[DFT (PBEsol)] Co8Ga (space group I4/mmm): bulk elastic modulus = 225 GPa
[DFT (PBEsol)] CoCu2 (space group Fm-3m): volume per atom = 13.4 Å3/atom
[r²SCAN+rVV10] cubic BP, Cr_{B} center, substitution level 1/27: net magnetic moment of the simulation cell (spin only) = 3 μB, largest local spin magnetic moment μ_spin = 2.427 μB
[DFT (PBEsol)] MgCoNi2C (space group P4/mmm), neutral Ni vacancy, 30-atom cell: DOS near EF (about ±0.4 eV) = 0.601 states/eV per atom
[rVV10] MoTe2 (space group P-6m2), freestanding sheet, 2L: cleavage energy Ecl = 0.32 J m-2
[HSEsol] ScCoH3 (space group Cmcm), neutral V_{Sc} center, 40-site supercell: DOS near EF (about ±0.4 eV) = 0.107 states/eV per atom
[r2SCAN meta-GGA] SrAg2Al5 (space group Immm), Cd_{Ag} center, substitution level 1/8: DOS near EF (about ±0.4 eV) = 0.280 states/eV per atom
[MACE-MPA-0 (machine-learned potential)] CrTaC2 (space group P4/mmm): bulk elastic modulus = 290 GPa